Simulation summary

ZrRuGe in Ima2; DFT-r2SCAN; formation energy: -0.85 eV/atom